First-principles data

Task: estimate the r²SCAN result for CoAl6Si2 (space group P-62m).
Answer: formation energy from the elements -0.10 eV/atom

Q: What does r²SCAN give for La2O6PdZn (space group R-3, No. 148)?
A: The C11 is 260 GPa, the C12 is 140 GPa, the C13 is 124 GPa, the C33 is 210 GPa, the C44 is 60.9 GPa and the C14 is -3.9 GPa.

Q: What does r²SCAN give for Mo2Ni3Pt4 (space group C2/m, No. 12)?
A: The shear modulus is 112 GPa, the E is 296 GPa, the Poisson's ratio ν is 0.32, the mass per unit volume is 15.5 g/cc, the bulk modulus (K) is 271 GPa and the universal anisotropy index (5G_V/GR + KV/KR − 6) is 0.82.

Task: estimate the r²SCAN result for Au3Pd3Zr (space group P6_3/m, No. 176).
Answer: CIELAB lightness L* 80, redness (a*) 1, colour coordinate b* 5 and C* 5

Task: estimate the r²SCAN result for Ta5Ga4 (space group P63/mcm).
Answer: electronic density of states N(EF) with SO coupling 0.28 per eV per atom

Task: estimate the r2SCAN+rVV10 result for Cs3DyTb2Te6 (space group C2/m, No. 12).
Answer: electron effective mass along the b axis 0.40 m_e, electron effective mass along the a axis 0.40 m_e and effective mass of electrons along the ab-plane normal 0.59 m_e

Q: What does r²SCAN give for Pd2Sn2Sr (space group I4/mmm, No. 139)?
A: The CIELAB lightness L* is 74, the redness (a*) is 5, the colour coordinate b* is 12 and the C* is 13.

Task: estimate the r2SCAN+rVV10 shifted to the HSE06 gap result for lead sulphide (PbS) (space group P6_3/mmc, No. 194).
Answer: static refractive index n(0) 2.98, ε∞ 8.87, optical constant n at 589 nm 3.68, long-wavelength Δn 0.485, optical anisotropy Δn (589 nm) 1.200 and photon energy at which the direct absorption coefficient reaches 1 μm⁻¹ 1.94 eV
Measurements on PbS (galena, Fm-3m) find a refractive index of 4.3 (at 589 nm). Measurements on PbS (rocksalt, Fm-3m) find an electronic permittivity of 16.8 (300 K).